Formula, Space group, Functional, Remark, "Energy of mixing ΔE_mix (reference states: Ba2ZrS2Te2 and Sr2ZrS2Te2, both in space group I4/mmm) [meV per atom]"
BaSrZrS2Te2, "Cmcm, #63", SCAN0, doubtful: it includes the strain energy of another functional's geometry, 4.127